r2SCAN+rVV10 run on Ra3Sn2O5S2 (I4/mmm) finished: electron density-of-states effective mass = 0.23 m_e, hole density-of-states effective mass = 4.97 m_e, smallest vertical gap to the next band up among states near the conduction band edge = 2.08 eV, lightest principal electron mass = 0.17 m_e, largest principal value of the conduction-band effective mass tensor = 0.29 m_e, splitting between the spin-up and spin-down conduction band minima = 0.00 eV